Cs2CdSe2O6 (R-3m) / revTPSS / mean electron mass 0.64 m_e
AuAlCl4 (C2/m) / PBE+D3(BJ) / mean electron mass 0.49 m_e
SnTeO4 (Cmmm) / DFT (PBEsol) / mean electron mass 0.44 m_e
In4As3P (P-43m) / DFT (r2SCAN) / mean electron mass 0.02 m_e
Ba2SnGeSe4, nanosheet / DFT (LDA) / mean electron mass 0.27 m_e
CdSn2MgO4 (P4mm) / optB88-vdW (remark: doubtful) / mean electron mass 0.45 m_e
W3MoSe6Te2 (Pmm2), under uniaxial strain of -1% in the [001] direction / DFT (PBEsol) (remark: doubtful: the k-points may have missed a band edge, or a crossing of bands) / mean electron mass 0.61 m_e
Li2NbBiO6 (R3), +1% uniaxial strain along [0001] / DFT (PBE) / mean electron mass 0.64 m_e
Li3N (P6/mmm), +0.5% biaxial strain in the (0001) plane / DFT (r2SCAN) (remark: doubtful) / mean electron mass 0.35 m_e
C5Si (P3m1), +0.75% (0001) biaxial strain / DFT (PBE) / mean electron mass 0.43 m_e
MgZn7O8 (Pm), under uniaxial strain of -0.5% in the [001] direction / WC / mean electron mass 0.17 m_e
CdHfO3 (R32) / DFT (PBE) / mean electron mass 0.33 m_e
Zn2SeTe (P3m1) / GLLB-SC / mean electron mass 0.12 m_e
MgCdZn2S4 (Amm2), +3.6% biaxial strain parallel to (010), zero out-of-plane strain / DFT (PBEsol) / mean electron mass 0.16 m_e
As, nanosheet, uniaxial strain of +2% in the sheet plane, transverse to the shortest primitive vector / DFT (PBEsol) / mean electron mass 0.39 m_e
TiF2Cl2 (Cmmm) / r2SCAN+D3(BJ) (remark: doubtful) / mean electron mass 1.49 m_e